DFT results

At the SevenNet-0+D3(BJ) (machine-learned potential) level, NbO8Sc2Ta (P-1) shows a volume per atom of 12.1 Å^3/atom.